DFT results

crystal & case & method & remark & result \\
\hline
reaction Mo(CH2CHCH2)Cp(CO)2* → Mo(cyclo[CCHCHCHCH])(CH2CHCH2)(CO)2* + H* on Mo(110) precovered with 1.1 (Cp) per nm² & surface cell area 1.75 nm² & harmonic transition-state theory on RPBE//rev-vdW-DF2 & it may split as it lands; may be too fast, as any rise to the separated fragments isn't counted & log10 of the forward rate constant in s⁻¹ (200 °C) 1.3; log10 of the forward rate constant in s⁻¹ (300 °C) 3.3; log10 of the forward rate constant in s⁻¹ (400 °C) 4.7 \\
CH$_{2}$CN* → CH$_{2}$* + CN* on Ni/Si-terminated NiSi(111) & - & harmonic transition-state theory on r2SCAN+rVV10//rev-vdW-DF2 & the same calculation in rev-vdW-DF2 missed its lab check on barriers & log10 of the forward rate constant in s⁻¹ (200 °C) -7.8; log10 of the forward rate constant in s⁻¹ (300 °C) -4.2; log10 of the forward rate constant in s⁻¹ (400 °C) -1.6; log10 of the backward rate constant in s⁻¹ (300 °C, per site at unit coverages) -1.8 \\
the reaction C2H5* → CH3CH* + H* on N-terminated ε-TaN(10-11) & - & harmonic transition-state theory on optB88-vdW//rev-vdW-DF2 & the same calculation in rev-vdW-DF2 missed its lab check on barriers & log10 of the forward rate constant in s⁻¹ (200 °C) 6.3; log10 of the forward rate constant in s⁻¹ (300 °C) 7.5; log10 of the forward rate constant in s⁻¹ (400 °C) 8.4; log10 of the backward rate constant in s⁻¹ (300 °C, per site at unit coverages) 1.9 \\
reaction TiBr4* + Si* → TiBr3* + SiBr* on Si-terminated C54-TiSi2(111) precovered with 8.8 Si per nm² & surface cell area 1.36 nm² & harmonic transition-state theory on r2SCAN+rVV10//rev-vdW-DF2 & the same calculation in rev-vdW-DF2 missed its lab check on clean surfaces' barriers; may be too fast, as any rise to the separated fragments isn't counted & log10 of the forward rate constant in s⁻¹ (200 °C, per site at unit coverages) 4.7; log10 of the forward rate constant in s⁻¹ (300 °C, per site at unit coverages) 6.0; log10 of the forward rate constant in s⁻¹ (400 °C, per site at unit coverages) 7.0 \\
the reaction CH2C(CH)OH* → CH2C(CH)O* + H* on Cu(111) & - & harmonic transition-state theory on rev-vdW-DF2 & this method missed its lab check on barriers & log10 of the forward rate constant in s⁻¹ (200 °C) 1.1; log10 of the forward rate constant in s⁻¹ (300 °C) 3.1; log10 of the forward rate constant in s⁻¹ (400 °C) 4.6; log10 of the backward rate constant in s⁻¹ (300 °C, per site at unit coverages) 6.4 \\
AlH(CH$_{3}$)$_{2}$I(ads) → Al(CH$_{3}$)$_{2}$I(ads) + H(ads) on Al-terminated Al$_{3}$Ta(110) & - & harmonic transition-state theory on r2SCAN+rVV10//rev-vdW-DF2 & the same calculation in rev-vdW-DF2 missed its lab check on barriers; the saddle is mainly another motion than the bond's breaking & log10 of the forward rate constant in s⁻¹ (200 °C) 6.8; log10 of the forward rate constant in s⁻¹ (300 °C) 7.5; log10 of the forward rate constant in s⁻¹ (400 °C) 8.0; log10 of the backward rate constant in s⁻¹ (300 °C, per site at unit coverages) 7.1 \\
the reaction BH2Cl* → BH2* + Cl* on Co(0001) & - & harmonic transition-state theory on r2SCAN+rVV10//rev-vdW-DF2 & the same calculation in rev-vdW-DF2 missed its lab check on barriers & log10 of the forward rate constant in s⁻¹ (200 °C) 10.6; log10 of the forward rate constant in s⁻¹ (300 °C) 11.1; log10 of the forward rate constant in s⁻¹ (400 °C) 11.4; log10 of the backward rate constant in s⁻¹ (300 °C, per site at unit coverages) 8.0; log10 of the reaction probability per collision from the gas (300 °C) 0.0 \\
surface reaction CHCCCH$_{2}$CHC(ads) + O(ads) → CHCCCHCHC(ads) + OH(ads) on Rh(211) & - & harmonic transition-state theory on RPBE//rev-vdW-DF2 & - & log10 of the forward rate constant in s⁻¹ (200 °C, per site at unit coverages) 0.6; log10 of the forward rate constant in s⁻¹ (300 °C, per site at unit coverages) 2.7; log10 of the forward rate constant in s⁻¹ (400 °C, per site at unit coverages) 4.3; log10 of the backward rate constant in s⁻¹ (300 °C, per site at unit coverages) 1.1 \\
CHCHCHCC* → CHCHCH* + C2* step on the Ni-terminated (100) facet of δ-Ni$_{2}$Si, indexed with b < a < c & - & harmonic transition-state theory on optB88-vdW//rev-vdW-DF2 & the same calculation in rev-vdW-DF2 missed its lab check on barriers & log10 of the forward rate constant in s⁻¹ (200 °C) -0.3; log10 of the forward rate constant in s⁻¹ (300 °C) 2.0; log10 of the forward rate constant in s⁻¹ (400 °C) 3.7; log10 of the backward rate constant in s⁻¹ (300 °C, per site at unit coverages) 4.5 \\
reaction Ti(Cp)* → Ti* + (Cp)* on N/Ti-terminated TiN(100) & - & harmonic transition-state theory on RPBE//rev-vdW-DF2 & the saddle has no imaginary mode on a rigid slab & log10 of the forward rate constant in s⁻¹ (200 °C) -12.3; log10 of the forward rate constant in s⁻¹ (300 °C) -8.0; log10 of the forward rate constant in s⁻¹ (400 °C) -4.9; log10 of the backward rate constant in s⁻¹ (300 °C, per site at unit coverages) 12.9 \\
dissociation of adsorbed CH$_{2}$CH into adsorbed CH$_{2}$ and CH on the Al-terminated Al$_{3}$Ti(110) surface & - & harmonic transition-state theory on rev-vdW-DF2 & this method missed its lab check on barriers & log10 of the forward rate constant in s⁻¹ (200 °C) 4.3; log10 of the forward rate constant in s⁻¹ (300 °C) 5.8; log10 of the forward rate constant in s⁻¹ (400 °C) 7.0; log10 of the backward rate constant in s⁻¹ (300 °C, per site at unit coverages) 3.9 \\
reaction Ir(Me-amd)(CO)2* → Ir(CO)2* + Me-amd* on Ir(111) & Me-amd: N,N'-dimethylacetamidinate & harmonic transition-state theory on r2SCAN+rVV10//rev-vdW-DF2 & the same calculation in rev-vdW-DF2 missed its lab check on barriers; DFT didn't follow the whole path & log10 of the forward rate constant in s⁻¹ (200 °C) 7.7; log10 of the forward rate constant in s⁻¹ (300 °C) 8.2; log10 of the forward rate constant in s⁻¹ (400 °C) 8.5; log10 of the backward rate constant in s⁻¹ (300 °C, per site at unit coverages) 7.6; log10 of the reaction probability per collision from the gas (300 °C) 0.0 \\
the reaction ZnCl* + H* → Zn* + HCl* on W(110) & - & harmonic transition-state theory on RPBE//rev-vdW-DF2 & no saddle was found on the path & log10 of the forward rate constant in s⁻¹ (200 °C, per site at unit coverages) -4.7; log10 of the forward rate constant in s⁻¹ (300 °C, per site at unit coverages) -1.3; log10 of the forward rate constant in s⁻¹ (400 °C, per site at unit coverages) 1.2; log10 of the backward rate constant in s⁻¹ (300 °C, per site at unit coverages) 13.1 \\
the reaction SiH2Cl* → SiH2* + Cl* on Co/Si-terminated CoSi(100) & - & harmonic transition-state theory on optB88-vdW//rev-vdW-DF2 & the same calculation in rev-vdW-DF2 missed its lab check on barriers & log10 of the forward rate constant in s⁻¹ (200 °C) 11.6; log10 of the forward rate constant in s⁻¹ (300 °C) 11.8; log10 of the forward rate constant in s⁻¹ (400 °C) 11.9; log10 of the backward rate constant in s⁻¹ (300 °C, per site at unit coverages) 12.8 \\
the reaction WBr4* → WBr3* + Br* on Si-terminated tetragonal WSi2(112) & - & harmonic transition-state theory on optB88-vdW//rev-vdW-DF2 & the same calculation in rev-vdW-DF2 missed its lab check on barriers; the surface itself rearranges; the saddle has no imaginary mode on a rigid slab; the saddle is mainly another motion than the bond's breaking; further bonds break past the saddle & log10 of the forward rate constant in s⁻¹ (200 °C) 11.9; log10 of the forward rate constant in s⁻¹ (300 °C) 12.0; log10 of the forward rate constant in s⁻¹ (400 °C) 12.1 \\
fragmentation of surface-bound Co(CO)$_{4}$ into surface-bound Co(CO)$_{3}$ and CO on silicon-terminated CoSi$_{2}$(111) with 16.1 predeposited silicon atoms per square nanometer & surface cell area 1.12 nm² & harmonic transition-state theory on RPBE//rev-vdW-DF2 & the barrier may be too high, as the path starts above the reactants' lowest state & log10 of the forward rate constant in s⁻¹ (200 °C) 4.9; log10 of the forward rate constant in s⁻¹ (300 °C) 6.3; log10 of the forward rate constant in s⁻¹ (400 °C) 7.2; log10 of the backward rate constant in s⁻¹ (300 °C, per site at unit coverages) 12.2; log10 of the reaction probability per collision from the gas (300 °C) -7.8 \\
the reaction CHCC* → CH* + C2* on Ru(0001) & - & harmonic transition-state theory on rev-vdW-DF2 & this method missed its lab check on barriers & log10 of the forward rate constant in s⁻¹ (200 °C) 2.4; log10 of the forward rate constant in s⁻¹ (300 °C) 4.2; log10 of the forward rate constant in s⁻¹ (400 °C) 5.4; log10 of the backward rate constant in s⁻¹ (300 °C, per site at unit coverages) 2.1 \\
reaction Ni(cyclo[C(CHCH3)CHCHCHCH])(EtCp)* → Ni(EtCp)* + cyclo[C(CHCH3)CHCHCHCH]* on Ni(111) & - & harmonic transition-state theory on RPBE//rev-vdW-DF2 & - & log10 of the forward rate constant in s⁻¹ (200 °C) 11.9; log10 of the forward rate constant in s⁻¹ (300 °C) 12.1; log10 of the forward rate constant in s⁻¹ (400 °C) 12.3; log10 of the backward rate constant in s⁻¹ (300 °C, per site at unit coverages) 0.8 \\
the reaction SiF2N(CH3)2* → SiFN(CH3)2* + F* on Si-terminated Mo3Si(110) & - & harmonic transition-state theory on optB88-vdW//rev-vdW-DF2 & the same calculation in rev-vdW-DF2 missed its lab check on barriers & log10 of the forward rate constant in s⁻¹ (200 °C) 4.4; log10 of the forward rate constant in s⁻¹ (300 °C) 5.9; log10 of the forward rate constant in s⁻¹ (400 °C) 6.9; log10 of the backward rate constant in s⁻¹ (300 °C, per site at unit coverages) 9.6 \\
dissociation step Al(N(CH$_{3}$)$_{2}$)Cl_ads → Al(N(CH$_{3}$)$_{2}$)_ads + Cl_ads at the Al/Sc-terminated (111) face of Al$_{3}$Sc & - & harmonic transition-state theory on r2SCAN+rVV10//rev-vdW-DF2 & the same calculation in rev-vdW-DF2 missed its lab check on barriers & log10 of the forward rate constant in s⁻¹ (200 °C) 8.6; log10 of the forward rate constant in s⁻¹ (300 °C) 9.5; log10 of the forward rate constant in s⁻¹ (400 °C) 10.2; log10 of the backward rate constant in s⁻¹ (300 °C, per site at unit coverages) 10.3 \\
the reaction Al(CH3)ClF* → AlClF* + CH3* on Al/Rh-terminated RhAl(110) & - & harmonic transition-state theory on RPBE//rev-vdW-DF2 & - & log10 of the forward rate constant in s⁻¹ (200 °C) 8.5; log10 of the forward rate constant in s⁻¹ (300 °C) 9.1; log10 of the forward rate constant in s⁻¹ (400 °C) 9.5; log10 of the backward rate constant in s⁻¹ (300 °C, per site at unit coverages) 10.3; log10 of the reaction probability per collision from the gas (300 °C) -0.6 \\
reaction Ti(N(CH3)2)3* → Ti(N(CH3)2)2* + N(CH3)2* on Al-terminated γ-TiAl(110) & - & harmonic transition-state theory on optB88-vdW//rev-vdW-DF2 & the same calculation in rev-vdW-DF2 missed its lab check on barriers; the program warned about an electronic state & log10 of the forward rate constant in s⁻¹ (200 °C) 2.3; log10 of the forward rate constant in s⁻¹ (300 °C) 4.1; log10 of the forward rate constant in s⁻¹ (400 °C) 5.4; log10 of the backward rate constant in s⁻¹ (300 °C, per site at unit coverages) 3.7 \\
the reaction cyclo[CH2CH2CH2CH2CHCH]* → cyclo[CH2CH2CH2CHCHCH]* + H* on Si-terminated Mo5Si3(110) & - & harmonic transition-state theory on rev-vdW-DF2 & this method missed its lab check on barriers & log10 of the forward rate constant in s⁻¹ (200 °C) 5.9; log10 of the forward rate constant in s⁻¹ (300 °C) 7.0; log10 of the forward rate constant in s⁻¹ (400 °C) 7.9; log10 of the backward rate constant in s⁻¹ (300 °C, per site at unit coverages) 8.1; log10 of the reaction probability per collision from the gas (300 °C) 0.0 \\
the reaction SiClN(C(CH3)(NCH3))(CH3)* → Me-amd* + SiCl* on Sc/Si-terminated ScSi(010) (axes c < a < b) & Me-amd: N,N'-dimethylacetamidinate & harmonic transition-state theory on rev-vdW-DF2 & this method missed its lab check on barriers; the program warned about an electronic state; the barrier may be far too high, as the path may not begin at the reactant's lowest pose; no saddle was found on the path; further bonds break past the saddle & log10 of the forward rate constant in s⁻¹ (200 °C) 5.8; log10 of the forward rate constant in s⁻¹ (300 °C) 7.2; log10 of the forward rate constant in s⁻¹ (400 °C) 8.2 \\
surface reaction CH$_{2}$C(ads) + O(ads) → CHC(ads) + OH(ads) on Pt(111) & - & harmonic transition-state theory on r2SCAN+rVV10//rev-vdW-DF2 & the same calculation in rev-vdW-DF2 missed its lab check on barriers & log10 of the forward rate constant in s⁻¹ (200 °C, per site at unit coverages) -2.6; log10 of the forward rate constant in s⁻¹ (300 °C, per site at unit coverages) 0.2; log10 of the forward rate constant in s⁻¹ (400 °C, per site at unit coverages) 2.2; log10 of the backward rate constant in s⁻¹ (300 °C, per site at unit coverages) 7.1 \\
the reaction Al(C2H5)3* + RuCl2(CO)3* → Al(C2H5)3Cl* + RuCl(CO)3* on Al-terminated RuAl(100) & - & harmonic transition-state theory on rev-vdW-DF2 & this method missed its lab check on barriers; only an estimate, as no saddle converged & log10 of the forward rate constant in s⁻¹ (200 °C, per site at unit coverages) 10.0; log10 of the forward rate constant in s⁻¹ (300 °C, per site at unit coverages) 10.4; log10 of the forward rate constant in s⁻¹ (400 °C, per site at unit coverages) 10.6 \\
elementary step CNH* → CN* + H* on the Si-terminated (011) surface of IrSi (axes b < a < c) & - & harmonic transition-state theory on r2SCAN+rVV10//rev-vdW-DF2 & the same calculation in rev-vdW-DF2 missed its lab check on barriers & log10 of the forward rate constant in s⁻¹ (200 °C) 1.1; log10 of the forward rate constant in s⁻¹ (300 °C) 3.2; log10 of the forward rate constant in s⁻¹ (400 °C) 4.7; log10 of the backward rate constant in s⁻¹ (300 °C, per site at unit coverages) 3.7 \\
NH$_{3}$* + O* → NH$_{2}$* + OH* on Al-terminated θ-CuAl$_{2}$(001) & - & harmonic transition-state theory on r2SCAN+rVV10//rev-vdW-DF2 & the same calculation in rev-vdW-DF2 missed its lab check on barriers & log10 of the forward rate constant in s⁻¹ (200 °C, per site at unit coverages) 4.4; log10 of the forward rate constant in s⁻¹ (300 °C, per site at unit coverages) 5.8; log10 of the forward rate constant in s⁻¹ (400 °C, per site at unit coverages) 6.8; log10 of the backward rate constant in s⁻¹ (300 °C, per site at unit coverages) 6.2 \\
AlF$_{2}$I(ads) → AlFI(ads) + F(ads) on IrAl(110) with mixed Al/Ir termination & - & harmonic transition-state theory on RPBE//rev-vdW-DF2 & a pose with a barely broken bond is lower & log10 of the forward rate constant in s⁻¹ (200 °C) 2.7; log10 of the forward rate constant in s⁻¹ (300 °C) 4.4; log10 of the forward rate constant in s⁻¹ (400 °C) 5.7 \\
decomposition of SiCl$_{3}$OH* to SiCl$_{3}$* + OH* on the Si-terminated (10-11) facet of hexagonal-phase MoSi$_{2}$ & - & harmonic transition-state theory on optB88-vdW//rev-vdW-DF2 & the same calculation in rev-vdW-DF2 missed its lab check on barriers & log10 of the forward rate constant in s⁻¹ (200 °C) 4.0; log10 of the forward rate constant in s⁻¹ (300 °C) 5.3; log10 of the forward rate constant in s⁻¹ (400 °C) 6.2; log10 of the backward rate constant in s⁻¹ (300 °C, per site at unit coverages) 2.9; log10 of the reaction probability per collision from the gas (300 °C) -6.1 \\
the reaction PtF3* → PtF2* + F* on Si-terminated PtSi(011) (axes b < a < c) & - & harmonic transition-state theory on optB88-vdW//rev-vdW-DF2 & the same calculation in rev-vdW-DF2 missed its lab check on barriers & log10 of the forward rate constant in s⁻¹ (200 °C) 12.8; log10 of the forward rate constant in s⁻¹ (300 °C) 12.8; log10 of the forward rate constant in s⁻¹ (400 °C) 12.8; log10 of the backward rate constant in s⁻¹ (300 °C, per site at unit coverages) 2.3 \\